monoclinic Sc2TaNbO8 [P2, #3] by MACE-MPA-0 (machine-learned potential) => energy of formation -3.28 eV per atom